Simulation summary

HSE06 gives Te on O's site in beta-Ga2O3 [C2/m] (charge +1, spin 1/2, on the O site with 3 Ga at a mean 1.91 Å, about Cs symmetry, nucleus: Ga with 5 O at 1.90 to 2.14 Å and 1 Te at 2.53 Å, 2.53 Å from the atom with the most spin, mean of 2 alike) (remark: this charge is never the stable one; the isotropic part lacks core polarization) an isotropic ⁶⁹Ga hyperfine coupling a of 22.7 MHz and an axial ⁶⁹Ga hyperfine coupling b (A∥ = a + 2b) of 4.42 MHz. HSE06 predicts that a magnesium-for-gallium substitution neighboring a lithium-for-gallium substitution in GaN (charge -1, spin 1, about Cs symmetry, nucleus: Ga with 4 N at 1.92 to 1.96 Å, 5.13 Å from the atom with the most spin) (remark: the isotropic part lacks core polarization) has an isotropic ⁶⁹Ga hyperfine coupling a of -47.7 MHz and an axial ⁶⁹Ga hyperfine coupling b (A∥ = a + 2b) of 1.23 MHz. HSE06 gives Si on Ga's site next to a vacancy of As in zinc-blende GaAs [F-43m] (charge +1, spin 1/2, about Cs symmetry, nucleus: Ga with 4 As at 2.44 to 2.49 Å, 4.04 Å from the atom with the most spin) (remark: this charge is never the stable one; the isotropic part lacks core polarization) an isotropic ⁶⁹Ga hyperfine coupling a of 62.4 MHz and an axial ⁶⁹Ga hyperfine coupling b (A∥ = a + 2b) of 7.79 MHz. HSE06 gives N on P's site next to S on P's site in zinc-blende GaP [F-43m] (charge 0, spin 1/2, about Cs symmetry, nucleus: Ga with 1 N at 2.03 Å and 3 P at 2.39 to 2.42 Å, 3.28 Å from the atom with the most spin, mean of 2 alike) (remark: this charge is never the stable one; rough, as it's sensitive to the k-mesh; the isotropic part lacks core polarization) an isotropic ⁶⁹Ga hyperfine coupling a of 109 MHz and an axial ⁶⁹Ga hyperfine coupling b (A∥ = a + 2b) of 4.23 MHz.